## La3YO8 (Cm)
HSE06 results
average distance between La and its 4 nearest neighbours: 2.361 Å
average distance between Y and its 4 nearest neighbours: 2.266 Å

## La3YTeSe3At4 (Cm)
r²SCAN+D3(BJ) results
average distance between La and its 4 nearest neighbours: 3.012 Å
average distance between Y and its 4 nearest neighbours: 2.929 Å